{"compound": "orthorhombic SnCdAg2Se2S2", "space_group": "#42", "system": "strontium on the silver site (Sr_Ag), growth conditions most conducive to defect formation", "method": "r2SCAN+rVV10 with HSE06 band edges", "formation energy E_f of the defect with charge +1 for a Fermi level at the top of the valence band [eV]": 0.80, "formation energy E_f of the defect with charge 0 for a Fermi level at the top of the valence band [eV]": 1.69, "formation energy E_f of the defect with charge -1 for a Fermi level at the top of the valence band [eV]": 3.24}
{"compound": "zinc(II) oxide", "system": "vacancy on the oxygen sublattice adjacent to an interstitial hydrogen atom (V_O–H_i)", "method": "HSE06", "remark": "the atom fills the vacancy", "(3+/1+) transition level above the valence band [eV]": 0.87, "(3+/1+) transition level below the conduction band [eV]": 1.66}
{"compound": "Bi2Te2Se0.4S0.6", "space_group": "#166", "system": "substitutionally disordered alloy", "method": "r2SCAN+rVV10", "mixing energy per atom (ΔE_mix) [meV per atom]": 1.9, "interaction parameter Ω [eV per shared site]": 0.039, "ρ_calc [g/cm3]": 7.44, "deviation from Vegard's law, (V − V_Vegard)/V_Vegard [%]": -0.2}
{"compound": "monoclinic ordered AgGaSe1.5S0.5", "space_group": "#5", "system": "nitrogen on the sulfur site (N_S)", "method": "r2SCAN with HSE06 band edges", "(0/1-) acceptor level above the valence band [eV]": 0.53, "(0/1-) acceptor level below the conduction band [eV]": 1.11}
{"compound": "tetragonal Mo2WO6", "space_group": "#136", "method": "r2SCAN+U", "W–O nearest-neighbor distance [Å]": 1.92, "Mo–O nearest-neighbor distance [Å]": 2.10}
{"compound": "hexagonal MoW2Se6", "space_group": "#187", "system": "self-trapped electron polaron", "method": "r2SCAN+rVV10", "remark": "no self-trapped carrier was found", "energy gain of the trapped state over the delocalized state [eV]": 0.00}
{"compound": "antifluorite potassium hexachloroplatinate(IV)", "system": "(331) surface, terminated by 2 Cl (out of KCl3) over KCl (out of KCl3) and Pt", "method": "r2SCAN+rVV10", "energy of filled surface states above the top of the valence band [eV]": 0.23, "azimuthally averaged tensile surface stress [N/m]": 0.0}
{"compound": "SrBi2Ta2O9", "space_group": "Aea2", "system": "Bi vacancy, in the growth that favours it most", "method": "r2SCAN with HSE06 band edges", "remark": "By its imaginary polar vibration the perfect crystal would distort at 0 K, and these numbers are for the undistorted form", "formation energy ΔE_f with the Fermi level at the center of the bandgap [eV]": 2.85}
{"compound": "orthorhombic gallium sesquisulfide", "space_group": "#44", "system": "tin on the gallium site (Sn_Ga)", "method": "r2SCAN with HSE06 band edges", "emission FWHM at 300 K for hole capture in charge state 0 [eV]": 0.52}
{"compound": "Ca4HfN4", "space_group": "P-1", "system": "(01-1) surface, ending in Ca over N, from the bulk band edges", "method": "HSE06", "conduction band minimum below the vacuum level [eV]": 0.64}
{"compound": "rhombohedral Ga5Sr6N (10-11) surface", "space_group": "#167", "system": "terminated by Ga over Sr, SrGa (out of Sr2Ga) and Sr", "method": "r2SCAN", "workfunction [eV]": 2.66}
{"compound": "Ag0.508Au0.492", "space_group": "#225", "system": "substitutionally disordered alloy", "method": "r2SCAN", "volume [Å^3/atom]": 17.4}
{"compound": "MgZn3S4", "space_group": "P-43m", "system": "Al on Zn's site", "method": "HSE06", "(1+/0) donor level above the valence band [eV]": 3.52, "(1+/0) donor level below the conduction band [eV]": 0.05}
{"compound": "tetragonal ordered Hf0.2Zr0.8C (101) surface", "space_group": "#139", "system": "terminated by half a plane of Zr over C, Zr, C and Hf", "method": "r2SCAN", "workfunction [eV]": 3.32}
{"compound": "orthorhombic silver copper sulfide", "space_group": "#63", "system": "interstitial sulfur (S_i), growth conditions most conducive to defect formation", "method": "r2SCAN with HSE06 band edges", "remark": "further charges may be stable", "formation energy ΔE_f with the Fermi level at the center of the bandgap [eV]": 1.26}
{"compound": "monoclinic Bi2Si2O7", "space_group": "#12", "system": "fluorine on the oxygen site (F_O), 8j position, fractional coordinates 0.25, 0.15, 0.25, at the defect's most favourable allowed chemical potentials", "method": "r2SCAN with HSE06 band edges", "remark": "further charges may be stable", "formation energy ΔE_f with the Fermi level at the center of the bandgap [eV]": -0.07}